Simulation summary

transition-state theory on optB88-vdW//r2SCAN+rVV10 predicts that HfCl4 adsorbed on a full inhibitor layer of acetic acid (bound by AcOH → C2H3O2* + ½ H2; 6.8 per nm²) on bare Co(0001) surface (1.47 nm² cell) (remark: not checked against measurements; with estimated vibrations) has a log10 of the rate constant of molecular desorption in s⁻¹ (150 °C) of 12.4. transition-state theory on rev-vdW-DF2//r2SCAN+rVV10 predicts that tetrakis(dimethylamido)hafnium adsorbed on a full inhibitor layer of acetylacetone (enol) (bound by Hacac → C5H7O2* + ½ H2; 2.7 per nm²), less one molecule per cell, on bare W(110) surface (1.48 nm² cell) (remark: not checked against measurements; with estimated vibrations) has a log10 of the rate constant of molecular desorption in s⁻¹ (150 °C) of 11.8. transition-state theory on HSE06-D3(BJ)//r2SCAN+rVV10 gives GeH4 adsorbed on H-terminated Si(110) (one H per top-layer Si atom) (1.25 nm² cell) (remark: not checked against measurements) a log10 of the rate constant of molecular desorption in s⁻¹ (150 °C) of 12.3, a log10 of the rate constant of molecular desorption in s⁻¹ (250 °C) of 12.6, a log10 of the rate constant of molecular desorption in s⁻¹ (350 °C) of 12.7 and a log10 of the rate constant of molecular desorption in s⁻¹ (450 °C) of 12.8. transition-state theory on optB88-vdW//r2SCAN+rVV10 gives tetrakis(dimethylamido)molybdenum adsorbed on a full inhibitor layer of butanethiol (bound by BuSH → C4H9S* + ½ H2; 5.6 per nm²) on bare TiN(100) (1.78 nm² cell) (remark: not checked against measurements; the reference layer relaxed to a lower form; with estimated vibrations) a log10 of the rate constant of molecular desorption in s⁻¹ (150 °C) of 10.3, a log10 of the rate constant of molecular desorption in s⁻¹ (250 °C) of 11.9 and a log10 of the rate constant of molecular desorption in s⁻¹ (350 °C) of 13.0. transition-state theory on HSE06-D3(BJ)//r2SCAN+rVV10 gives an inhibitor layer of pyridine (bound by pyridine → pyridine*) on hydroxylated monoclinic ZrO2(-111), with 4.5 bridging OH per nm² (1.33 nm² cell, 0.8 molecules per nm²) (remark: r2SCAN+rVV10 missed its lab check on layers' densities and losses; this layer may not form) a log10 of the rate constant of molecular desorption in s⁻¹ (150 °C) of 3.4, a log10 of the rate constant of molecular desorption in s⁻¹ (250 °C) of 6.0, a log10 of the rate constant of molecular desorption in s⁻¹ (350 °C) of 7.8 and a log10 of the rate constant of molecular desorption in s⁻¹ (450 °C) of 9.0. transition-state theory on optB88-vdW//r2SCAN+rVV10 predicts that HfCl4 adsorbed on a full inhibitor layer of CF3COOH (bound by CF3COOH → C2O2F3* + ½ H2; 6.3 per nm²), less one molecule per cell, on bare Ru(0001) surface (1.57 nm² cell) (remark: not checked against measurements; with estimated vibrations) has a log10 of the rate constant of molecular desorption in s⁻¹ (150 °C) of 12.7. transition-state theory on optB88-vdW//r2SCAN+rVV10 predicts that H2 adsorbed on a full inhibitor layer of aniline (bound by aniline → C6H6N* + ½ H2; 2.6 per nm²) on bare Mo(110) (1.54 nm² cell) (remark: r2SCAN+rVV10 missed its lab check on layers' densities and losses) has a log10 of the rate constant of molecular desorption in s⁻¹ (150 °C) of 12.4, a log10 of the rate constant of molecular desorption in s⁻¹ (250 °C) of 12.4, a log10 of the rate constant of molecular desorption in s⁻¹ (350 °C) of 12.3 and a log10 of the rate constant of molecular desorption in s⁻¹ (450 °C) of 12.3. transition-state theory on ωB97M-V//r2SCAN+rVV10 gives H2 adsorbed on a full inhibitor layer of CF3COOH (bound by CF3COOH + OH* → C2O2F3* + H2O; 3.6 per nm²) on amorphous Al2O3 with 7.2 OH/nm² (1.11 nm² cell) (remark: r2SCAN+rVV10 missed its lab check on layers' densities and losses; one patch of a glass that a learned potential made; the slab has a lower form) a log10 of the rate constant of molecular desorption in s⁻¹ (150 °C) of 12.8, a log10 of the rate constant of molecular desorption in s⁻¹ (250 °C) of 13.0, a log10 of the rate constant of molecular desorption in s⁻¹ (350 °C) of 13.1 and a log10 of the rate constant of molecular desorption in s⁻¹ (450 °C) of 13.1. transition-state theory on HSE06-D3(BJ)//r2SCAN+rVV10 gives bis(ethylcyclopentadienyl)ruthenium adsorbed on a full inhibitor layer of butanethiol (bound by BuSH + OH* → C4H9S* + H2O; 5.7 per nm²), less one molecule per cell, on native oxide of Co metal (wurtzite CoO(0001) model, 5.7 bridging OH groups per nm²) (1.40 nm² cell) (remark: not checked against measurements; with estimated vibrations) a log10 of the rate constant of molecular desorption in s⁻¹ (150 °C) of 12.6. transition-state theory on ωB97M-V//r2SCAN+rVV10 gives tricarbonyl(trimethylenemethane)ruthenium adsorbed on a full inhibitor layer of tris(dimethylamino)(methyl)silane (bound by SiMe(NMe2)3 + H* → SiC5H15N2* + C2H7N; 0.7 per nm²) on methylated amorphous SiO2 (a model of SiOCH), with 2.8 Si-CH3 and 1.4 OH per nm² (1.45 nm² cell) (remark: not checked against measurements; one patch of a glass that a learned potential made; the slab may have a lower form; with estimated vibrations) a log10 of the rate constant of molecular desorption in s⁻¹ (150 °C) of 11.8 and a log10 of the rate constant of molecular desorption in s⁻¹ (250 °C) of 13.0. transition-state theory on optB88-vdW//r2SCAN+rVV10 gives bis(ethylcyclopentadienyl)ruthenium adsorbed on a full inhibitor layer of ethanol (bound by EtOH + OH* → C2H5O* + H2O; 5.6 per nm²) on Cu2O(100) with 5.6 bridging OH per nm² (a model of copper's native oxide) (1.43 nm² cell) (remark: not checked against measurements; with estimated vibrations) a log10 of the rate constant of molecular desorption in s⁻¹ (150 °C) of 10.3, a log10 of the rate constant of molecular desorption in s⁻¹ (250 °C) of 11.8 and a log10 of the rate constant of molecular desorption in s⁻¹ (350 °C) of 12.9. transition-state theory on HSE06-D3(BJ)//r2SCAN+rVV10 predicts that H2 adsorbed on a full inhibitor layer of methanesulfonic acid (bound by MeSO3H + NH2* → CH3SO3* + NH3; 3.4 per nm²) on amorphous Si3N4, surface groups: 4.3 NH2/nm² + 4.3 NH/nm² (1.16 nm² cell) (remark: r2SCAN+rVV10 missed its lab check on layers' densities and losses; one patch of a glass that a learned potential made; the slab has a lower form) has a log10 of the rate constant of molecular desorption in s⁻¹ (150 °C) of 12.8, a log10 of the rate constant of molecular desorption in s⁻¹ (250 °C) of 12.8, a log10 of the rate constant of molecular desorption in s⁻¹ (350 °C) of 12.7 and a log10 of the rate constant of molecular desorption in s⁻¹ (450 °C) of 12.7. transition-state theory on optB88-vdW//r2SCAN+rVV10 gives SiHCl3 adsorbed on amorphous Si2N2O with surface coverages of 1.7 nm⁻² for NH2, 3.4 nm⁻² for OH and 3.4 nm⁻² for NH (1.18 nm² cell) (remark: not checked against measurements; includes a surface proton's move; one patch of a glass that a learned potential made; the slab has a lower form) a log10 of the rate constant of molecular desorption in s⁻¹ (150 °C) of 12.4. transition-state theory on rev-vdW-DF2//r2SCAN+rVV10 gives tetrakis(dimethylamido)hafnium adsorbed on a full inhibitor layer of (dimethylamino)dimethyl(octyl)silane (bound by SiMe2(nOct)(NMe2) → SiC12H28N* + ½ H2; 1.3 per nm²) on bare Cu(111) surface (1.48 nm² cell) (remark: not checked against measurements; with estimated vibrations) a log10 of the rate constant of molecular desorption in s⁻¹ (150 °C) of 12.3. transition-state theory on rev-vdW-DF2//r2SCAN+rVV10 predicts that tetrakis(dimethylamido)hafnium adsorbed on a full inhibitor layer of butanethiol (bound by BuSH + OH* → C4H9S* + H2O; 3.1 per nm²), less one molecule per cell, on amorphous Ta2O5 with 4.7 OH/nm² (1.27 nm² cell) (remark: not checked against measurements; one patch of a glass that a learned potential made; the slab has a lower form; with estimated vibrations) has a log10 of the rate constant of molecular desorption in s⁻¹ (150 °C) of 11.5. transition-state theory on rev-vdW-DF2//r2SCAN+rVV10 gives an inhibitor layer of aniline (bound by aniline → aniline*) on bare Pt(111) surface (1.67 nm² cell, 0.6 molecules per nm²) (remark: r2SCAN+rVV10 missed its lab check on layers' densities and losses) a log10 of the rate constant of molecular desorption in s⁻¹ (150 °C) of -8.0, a log10 of the rate constant of molecular desorption in s⁻¹ (250 °C) of -2.7, a log10 of the rate constant of molecular desorption in s⁻¹ (350 °C) of 0.9 and a log10 of the rate constant of molecular desorption in s⁻¹ (450 °C) of 3.4. transition-state theory on HSE06-D3(BJ)//r2SCAN+rVV10 predicts that HfCl4 adsorbed on a full inhibitor layer of acetylacetone (enol) (bound by Hacac + OH* → C5H7O2* + H2O; 3.3 per nm²) on amorphous HfO2 with 6.7 OH/nm² (1.19 nm² cell) (remark: not checked against measurements; one patch of a glass that a learned potential made; the adsorbed precursor has a lower state, perhaps behind a barrier; with estimated vibrations) has a log10 of the rate constant of molecular desorption in s⁻¹ (150 °C) of 10.9 and a log10 of the rate constant of molecular desorption in s⁻¹ (250 °C) of 12.4. transition-state theory on optB88-vdW//r2SCAN+rVV10 predicts that MoO2Cl2 adsorbed on a full inhibitor layer of butylphosphonic acid (bound by BuPO3H2 + OH* → PC4H10O3* + H2O; 3.4 per nm²) on amorphous MoO3 with 4.1 OH per nm² (a model of molybdenum's native oxide) (1.46 nm² cell) (remark: not checked against measurements; one patch of a glass that a learned potential made; with estimated vibrations) has a log10 of the rate constant of molecular desorption in s⁻¹ (250 °C) of 11.3 and a log10 of the rate constant of molecular desorption in s⁻¹ (400 °C) of 12.8. transition-state theory on rev-vdW-DF2//r2SCAN+rVV10 predicts that tricarbonyl(trimethylenemethane)ruthenium adsorbed on a full inhibitor layer of butanal (bound by butanal → C4H7O* + H*; 3.8 per nm²) on clean (001) surface of C54-type TiSi2 (1.57 nm² cell) (remark: not checked against measurements; the inhibitors move aside, over an unknown barrier; the slab has a lower form; with estimated vibrations) has a log10 of the rate constant of molecular desorption in s⁻¹ (150 °C) of 12.0.